Simulation summary

DFT-r2SCAN gives manganese on the silicon site (MnSi) in HfNi₂Si₂ (I4/mmm) (sublattice concentration 1/10) a lattice constant a of 3.729 Å, a lattice constant c of 9.698 Å, a mean distance from the doped site to its 5 nearest neighbours of 2.328 Å and a change in volume per atom of 1.040 %. DFT-HSE06 gives a thin film exposing the (100) face of BaNiO₂ (≈14 Å thick, O → Se substitution at the outermost O sites) (remark: doubtful) a computed smallest direct gap of 0.543 eV. DFT-PBEsol gives a neutral Hf vacancy in HfZrCSb (P63mc) (32-atom cell) a density of states within about 0.4 eV of the Fermi level of 0.446 states/eV per atom. rMS-RPBEl gives Hf substituting for Zr in MgZrAuAg (F-43m) (1 in 8) (remark: doubtful: it includes the strain energy of another functional's geometry) a substitution energy of 0.22 eV. r2SCAN+D3(BJ) predicts that a 2D sheet of Na₂ZrCl₆ (sodium hexachlorozirconate(IV)) (R-3) (2L) has an ionization potential of 8.50 eV. DD-RSH-CAM predicts that tin on the phosphorus site (SnP) in ordered AlP₀.₈Sb₀.₂ (I-4) (sublattice concentration 1/16) (remark: doubtful) has a computed widest gap near the Fermi level of 0.796 eV. MACE-MPA-0 (machine-learned potential) predicts that TiNiAg (I4mm) has a shear modulus (Hill average) of 47.95 GPa, a Young's modulus (Hill average) of 127.8 GPa, an elastic constant C11 of 166.8 GPa, an elastic constant C12 of 133.1 GPa, an elastic constant C13 of 94.48 GPa and an elastic constant C33 of 169.4 GPa. LAK gives the (100) surface of KHI2 (I4/mcm) (11.8 Å film) an ionization potential of 6.22 eV. DFT-r2SCAN gives the (110) face of NaO (disodium peroxide) (Cmce) (thickness t = 4.3 Å) a surface energy of 0.61 J/m². DFT-PBEsol gives the (001) face of CsAlSe₂ (C2/c) (thickness t = 16.6 Å) an ionization potential of 5.18 eV. rev-vdW-DF2 predicts that YScAsTe (Cm) has a computed band gap of 0.00 eV. r2SCAN+SOC predicts that the (10-10) face of CsNa₂Bi (P-3m1) (thickness t = 9.7 Å) (remark: doubtful: the gap is so narrow that the bands may be crossed or inverted) has a computed smallest direct gap of 0.106 eV. DFT-HSE06 gives sulfur on the arsenic site (SAs) in BaCuAs (I4₁md) (sublattice concentration 1/10) a computed widest gap near the Fermi level of 0.704 eV and a computed gap between filled and empty levels of 0.000 eV. DFT-PBEsol predicts that a neutral vacant tin site (VSn) (site 2 of 2) in beta-LiSn (24-atom cell, Li-rich growth conditions) has a formation energy of 0.13 eV. r2SCAN-L predicts that tin on the chromium site (SnCr) (next to 4 Cr and 4 Ti) in TiCr₂Mn (F-43m) (sublattice concentration 1/16) has a density of states within about 0.4 eV of the Fermi level of 0.800 states/eV per atom. DFT-HSE06 gives the (11-20) surface of RbMgCrF6 (P312) (5.2 Å film) an ionization potential of 8.22 eV. rVV10 gives a 2D sheet of AuBi₂F₁₂ (P-1) (1 layer thick) a formation energy of -1.66 eV per atom. RPA@r2SCAN gives CaMg₂ZnN (P4/mmm) a formation energy of -0.37 eV per atom. DFT-PBEsol predicts that a 2D sheet of CuC₂NH₂Br has an ionization potential of 4.41 eV. PET-OMat-S (machine-learned potential) predicts that a neutral Ti vacancy in Hf2TiSi2 (P4/mbm) (30-atom cell, from the pure elements) has a formation energy of 2.90 eV. HISS predicts that the (100) face of ScGe₂ (scandium digermanide) (Cmcm) (thickness t = 7.7 Å) (remark: doubtful: it includes the strain energy of another functional's geometry) has a surface energy of 1.46 J/m². DD-RSH-CAM gives HfSnS₂Se₂ (P3m1) a computed widest gap near the Fermi level of 1.361 eV and a computed gap between filled and empty levels of 1.361 eV. DFT-PBEsol predicts that the (100) face of AuAg₂In (I4/mmm) (thickness t = 6.1 Å) has a work function of 4.47 eV. DFT-PBEsol predicts that TaNi₄Ga (C2/m) (remark: without LO-TO splitting) has a highest zone-center phonon frequency of 275 cm⁻¹.